Simulation summary

SnGeSeTe (space group R3m) | HISS | mean electron effective mass: 0.17 m_e
ZnCdSn₂O₆ (space group R3) | PBEsol+D3 | mean electron effective mass: 0.16 m_e
InGaSe₃ (space group C2/m), atomically thin sheet, number of layers: 2 | PBEsol+D3(BJ) | mean electron effective mass: 0.17 m_e
Au₄Mg₂SiGeS₆Se₂ (space group Cm) | PBEsol (remark: doubtful: it relaxed to a cell whose proportions differ from the given one's by over 8%) | mean electron effective mass: 0.41 m_e
Al₃Ga₃P₅As (space group P1) | PBEsol | mean electron effective mass: 0.37 m_e
Na3Ba3As2Bi (space group P-62m) | PBEsol | mean electron effective mass: 0.12 m_e
Sc₂BiSbTe₆ (space group Cm) | TASK | mean electron effective mass: 0.51 m_e
Ca₂MgPAs (space group Cmc2₁) | r2SCAN+rVV10 | mean electron effective mass: 0.37 m_e